First-principles data

When BH3 adsorbed on Ir(111) is calculated with rev-vdW-DF2, the ΔZPE_ads is -0.01 eV, the total net Bader charge summed over the adsorbate atoms is 0.02 e, the change in work function due to adsorption of one adsorbate per 1.03 nm² is -0.34 eV and the highest-frequency harmonic mode of the adsorbate is 1781 cm^-1.

We ran HSE06 ΔSCF on r²SCAN+rVV10 geometries on a C atom (in CH4GaO; bonded to 3 H and Ga) of the adsorbed product of the step O-GaMe2* + H2O → O-GaMe(OH)* + CH4 (earlier: GaMe3 binds at O-H and loses Me as CH4) on α-cristobalite SiO2 (101) with silanol number αOH = 4.9 nm⁻² (single silanols) (areal coverage of 0.61 per square nanometer) (remark: its lab check passed, but had no case like this; the product may have lower forms) and found that its EB(C 1s) (adsorbate-free surface E_vac = 0, calibrated to one experimental line) is 290.04 eV.

When AsH3/Si(111):CH3, with each top-layer Si bonded to a single CH3 (molecular adsorption, coverage 0.87 nm⁻²) is calculated with r²SCAN+rVV10, the q_ads (Bader, net) is 0.00 e and the vacuum energy level shift on adsorption is 0.02 eV.

We ran B2GP-PLYP-D3(BJ)//ωB97X-D3(BJ) on the gas-phase dissociative electron attachment e⁻ + c-C4F7 → C4F6⁻ (SMILES FC1(F)[C]C(F)(F)C1(F)F) + F (parent molecule: heptafluorocyclobutyl radical) (remark: not checked against measurements) and found that its thermochemical threshold at 0 K is 2.15 eV.

When CO(a) → C(a) + O(a) over the Co/Si-terminated CoSi2(110) facet is calculated with harmonic transition-state theory on r²SCAN+rVV10//rev-vdW-DF2 (remark: the same calculation in rev-vdW-DF2 missed its lab check on barriers; a much lower path may exist), the log10(kf/s⁻¹) at 200 °C is -10.3, the log10(kf/s⁻¹) at 300 °C is -6.5, the log10(kf/s⁻¹) at 400 °C is -3.8, the log10(k_rev/s⁻¹) at 300 °C, per site at unit coverages is -8.5 and the log10 of the fraction of gas-phase collisions with the surface that lead to reaction at 300 °C is -6.6.

When an O atom (bonded to H and C; donating an H bond to O) of intact adsorbed acetic acid on amorphous HfO2 with 6.7 OH per nm² (coverage 0.84 per nm²) is calculated with HSE06 ΔSCF on r²SCAN+rVV10 geometries (remark: its lab check passed, but had no case like this; one small patch, and a learned potential made the glass), the EB(O 1s) (adsorbate-free surface E_vac = 0, calibrated to one experimental line) is 538.27 eV and the ΔBE(O 1s) vs. the substrate peak is 3.92 eV.

We ran DFT-HSE06 on the Cl_O defect in a-In-Ga-Zn-O with a cation ratio of In:Ga:Zn = 3:2:1 (EF at the CBM, chemical potentials referenced to ½Cl2 and ½O2) (remark: a learned potential made the glass; not checked against measurements) and found that its standard deviation of the formation energy over sites, charge state +1 is 0.63 eV.

We ran r²SCAN+rVV10 on a C atom (in C2H6N; bonded to 3 H and N; one of 2 alike) of the adsorbed product of the step Ti(NMe2)4 → Ti(NMe2)3* + NMe2* on bare Cu(111) surface (areal coverage of 1.14 per square nanometer) (remark: the product may have lower forms) and found that its C-H bond distance is 1.10 Å, its C-N bond distance is 1.46 Å and its vertical offset Δz from the highest non-H atom of the pre-adsorption surface is 2.6 Å.

We ran rev-vdW-DF2//r²SCAN+rVV10 on HNMe2 adsorbed on bare Cu2O(111) (coverage 0.81 per nm², intact) and found that its Ead (negative values indicate attraction to the surface) is -1.70 eV.

When an O atom (bonded to 3 In and 1 Ga; 3.01 Å from the defect) at an O vacancy (charge +2; the missing O was bonded to 1 Ga and 2 Zn; nearest metals Ga at 2.0 Å, Zn at 2.1 Å, Zn at 2.7 Å, Ga at 3.1 Å and Ga at 3.1 Å) in melt-quenched amorphous InGaZnO4 (quench rate 3 K/ps) is calculated with HSE06 on r²SCAN geometries (remark: such values missed their lab check; a learned potential made the glass; the structure isn't a minimum in HSE06; includes a lasting rearrangement of the glass), the oxygen-17 quadrupolar coupling C_Q is -2.28 MHz.

When interstitial H (H_{i}) in germanium-I (in the energetically most favorable arrangement on its migration route) is calculated with DFT-r2SCAN (remark: this method missed its lab check), the minimum eigenvalue of the elastic dipole tensor P(q = -1), electron chemical potential at the VBM (positive for a defect that expands the host) is 1.8 eV, the middle of the three eigenvalues of the elastic dipole P, charge state q = -1, Fermi level pinned at the VBM, P > 0 for expansion is 2.1 eV and the highest principal component of the elastic dipole tensor, P_max (charge state -1, Fermi level at the valence band maximum, positive for expansion of the host) is 2.1 eV.

We ran RPBE on r²SCAN geometries on Ru on Ta's site in amorphous TaN (mean over sites) (remark: not checked against measurements; a learned potential made the glass; some hops differ from the host atom's; some hops don't start from their lowest state; sites were chosen for an easy hop of the host's atom) and found that its dopant–vacancy pair binding energy, adjacent Ta vacancy, positive if attractive is -0.13 eV and its vacancy-assisted diffusion activation energy measured from the Ta self-diffusion value (difference of migration barriers, less the binding to the vacancy) is -1.07 eV.

We ran harmonic transition-state theory on r²SCAN+rVV10//rev-vdW-DF2 on the elementary step NH3* + O* ⟶ NH2* + OH* on O-precovered Ru(0001) at 7.9 O per nm² (1.02 nm² surface supercell) (remark: the same calculation in rev-vdW-DF2 missed its lab check on clean surfaces' barriers; a lower minimum lies just before the saddle; no saddle was found on the path) and found that its log10 of the site-normalized forward rate constant in s⁻¹ at unit coverages, 200 °C is 2.4, its log10 of the site-normalized forward rate constant in s⁻¹ at unit coverages, 300 °C is 4.6 and its log10 of the site-normalized forward rate constant in s⁻¹ at unit coverages, 400 °C is 6.2.

We ran DFT-r2SCAN on an O atom (bonded to 2 Al at 1.80 to 1.82 Å and 1 Ti at 1.91 Å; 2.5 Å from the defect's centre; 1.8 Å into the amorphous Al2O3 from the electrode's outer plane) at an O vacancy (1.9 Å into the amorphous Al2O3 from the electrode's outer plane) in a stack of amorphous Al2O3 film with TiN(001) top and bottom electrodes and 5.2 × 10¹⁴ cm⁻² of extra oxygen (remark: one small model of the interface; the stack has a lower, rebuilt form) and found that its ground-state Bader charge of O is -1.55 e and its occupancy gain of the atom carrying the core hole (states within about ±1 eV of EF) is 0.00.

We ran scalar-relativistic LDA on a pair of neutral Na and La atoms in vacuum (lowest electronic state found, relative to the separated-atom limit) (remark: not checked against measurements) and found that its energy relative to the separated atoms at R = 1.8 Å is 6.112 eV, its energy relative to the separated atoms at R = 2 Å is 2.783 eV, its energy relative to the separated atoms at R = 2.2 Å is 1.147 eV, its energy relative to the separated atoms at R = 2.4 Å is 0.278 eV, its energy relative to the separated atoms at R = 2.6 Å is -0.219 eV and its energy relative to the separated atoms at R = 2.8 Å is -0.495 eV.

We ran DFT-r2SCAN on Be migration by the vacancy mechanism in wurtzite GaN (P63mc) (path: the lowest for long-range travel within one plane, on Ga's site, paired with a vacancy of Ga, charge -4) (remark: the pair may not be bound; not checked against measurements) and found that its migration barrier is 1.94 eV.

We ran r²SCAN+rVV10 on the reaction Si-CH3 + HCl → Si-Cl + CH4 of one molecule with one Si-CH3 bond in non-crystalline SiC hydrogenated to 42 at.% H (cell formula Si40C44H60) (at one 1.89 Å bond picked for a low product, with the attacked Si bonded to 4 C, and the leaving C to 3 H and 1 Si at angles of 104°, 109° and 122° to the bond, with the molecule beside it, before it reacts) (remark: the glass is a bond-switching model) and found that its distance between the attacked Si and the leaving C is 1.89 Å, its Si(attacked)–Cl(molecule) distance is 5.80 Å, its internuclear distance r from the transferred H to the Cl of the attacking molecule is 1.31 Å and its C···H distance (leaving atom to transferred atom) is 5.69 Å.

We ran rev-vdW-DF2 on the band of the bend of NH bonded to two Si (one mode per cell) at the reacting site before the step N-MoF5* + NH3 → N-MoF4(NH2)* + HF (earlier: MoF6 binds at N-H and loses F as HF; one surface proton had also moved) on β-Si3N4(0001) with 6.0 NH2 and 6.0 NH per nm² (1.5 nm² cell) (remark: not checked against measurements) and found that its IR intensity per cell from the dynamic dipole normal to the surface is 5.3 km/mol.

When a Si atom (bonded to N and 3 C) of intact adsorbed SiMe3(NMe2) on bare Al(111) surface (areal coverage of 0.91 per square nanometer) is calculated with PBEsol ΔSCF on r²SCAN+rVV10 geometries (remark: its lab check passed, but had no case like this; the hole is probably overscreened in this small cell), the Si 2p3/2 core-level binding energy (CLBE, Fermi-level reference, aligned to one measured peak) is 101.84 eV.

When solid Cd(C8H20N2)(hfac)2 (C8H20N2 has SMILES CCN(C)CCN(C)CC) (molecular crystal, space group P21/c, 4 formula units per primitive cell, an ordered model of a disordered crystal) is calculated with r²SCAN+rVV10//rev-vdW-DF2 (remark: the same calculation in rev-vdW-DF2 missed its lab check on differences between like compounds), the E_sub (no ZPE or thermal corrections) is 156.9 kJ mol⁻¹ and the heat of sublimation at 298 K (approximated as static energy − 2RT) is 152.0 kJ mol⁻¹.

We ran r²SCAN+rVV10 on bis(cyclopentadienyl)dimethylhafnium adsorbed on a full inhibitor layer of bis(dimethylamino)dimethylsilane (bound by SiMe2(NMe2)2 → SiC4H12N* + C2H6N*; 1.3 per nm²) on pristine W(110) (1.48 nm² surface unit cell) (remark: not checked against measurements) and found that its molecular E_ads, negative for exothermic adsorption is -0.75 eV.

When the Al–vacancy complex (AlTi–VO) in rutile titania (P42/mnm, #136) (charge 0, spin 1/2, about C1 symmetry, nucleus: Al with 5 O at 1.76 to 1.95 Å, part of the defect, 2.87 Å from the atom with the most spin) is calculated with DD-PBE0 on HSE06 geometries (remark: the isotropic part lacks core polarization), the isotropic hyperfine parameter a for ²⁷Al is 20.6 MHz and the ²⁷Al dipolar hyperfine coupling b (A∥ = a_iso + 2b) is 0.47 MHz.

When gaseous Ti(C5Me5)(OMe) (name: methoxo(pentamethylcyclopentadienyl)titanium) is calculated with PBE0-D3(BJ)//ωB97X-D3(BJ) (remark: the singlet is spin-contaminated, so the true gap is probably about twice this), the E(singlet) − E(triplet) is 0.33 eV.

We ran PBE0-D3(BJ)//ωB97X-D3(BJ) on gaseous WF4(NH2) (name: amidotetrafluorotungsten) (remark: not checked against measurements) and found that its IE_v is 8.92 eV, its adiabatic IE is 8.45 eV, its VEA is 0.90 eV, its adiabatic EA is 1.39 eV and its vertical detachment energy of the anion is 2.14 eV.

We ran rev-vdW-DF2//r²SCAN+rVV10 on the etch step *NH + HCl(g) → Cl (on 1 Ti) + *NH-H (HCl splitting its H-Cl bond; once the site has reacted with 1 HCl) on clean TiN(100) slab (surface unit cell of 1.16 nm²) (remark: not checked against measurements; a barrierless path may exist) and found that its reaction barrier with respect to the adsorbed reactant is 0.50 eV, its ETS − E_separated reactants is -0.04 eV and its barrier height for the reverse reaction is 0.41 eV.

We ran RPBE on Ru at the Σ13 (431)[-111] symmetric tilt grain boundary in bcc Mo (one solute atom per 1.01 nm²) (remark: the same calculation in r2SCAN missed its lab check) and found that its minimum segregation energy over all sites, relative to a substitutional site in bulk Mo (negative if bound) is -0.81 eV.

When EtSH adsorbed on bare α-Al2O3(0001) (molecular adsorption, coverage 0.73 nm⁻²) is calculated with r²SCAN+rVV10 in VASP (remark: not checked against measurements), the Ead (negative values indicate attraction to the surface) is -1.45 eV.

When the gas-phase dissociation AsH(NHMe)2 → AsH(NHMe) + NHMe is calculated with B2GP-PLYP-D3(BJ)//ωB97X-D3(BJ) (remark: not checked against measurements), the bond strength (BDE, 0 K) is 2.57 eV.

We ran harmonic transition-state theory on optB88-vdW//rev-vdW-DF2 on the dissociation of adsorbed CH3 into adsorbed CH2 and H on the Co/Si-terminated CoSi(100) surface (remark: the same calculation in rev-vdW-DF2 missed its lab check on barriers) and found that its log10(kf/s⁻¹) at 200 °C is 8.2, its log10(kf/s⁻¹) at 300 °C is 9.1, its log10(kf/s⁻¹) at 400 °C is 9.7 and its log10(k_rev/s⁻¹) at 300 °C, per site at unit coverages is 12.4.

We ran DFT (LDA) on polar o-HfO2 with 6.25% of the cations replaced by La and 1.56% of the O sites left vacant as compensation (single-domain (001) epitaxial film at -2% in-plane biaxial strain, single Hf30La2O63 SQS, 1 ∥ long axis, 3 ∥ polarization defined relative to the fluorite phase) (remark: not checked against measurements) and found that its elastic constant C44 is 93 GPa, its elastic constant C55 is 96 GPa and its elastic constant C66 is 137 GPa.

We ran DFT-HSE06 on Ge on the Zr site (GeZr) in m-zirconium oxide (charge state -1, total spin 1/2, approximate point group C1) (remark: this charge is never the stable one) and found that its N↑ − N↓ summed over all Ge atoms is 0.49 electrons, its N↑ − N↓ summed over all O atoms is 0.46 electrons and its N↑ − N↓ summed over all Zr atoms is 0.05 electrons.

When F_{i} migration in rock-salt magnesia (path: the lowest for long-range travel, charge +1) is calculated with DFT-r2SCAN (remark: not checked against measurements), the lowest principal component of the activation elastic dipole tensor, transition state minus the orientation average of the ground state (positive if the crystal expands) is -7.3 eV, the middle principal value of the elastic dipole difference between the transition state and the orientational average of the ground state, positive for expansion is 0.4 eV and the ΔP_max, largest principal elastic dipole of the transition state after subtracting the orientation-averaged ground-state dipole (positive for dilatation of the crystal) is 8.6 eV.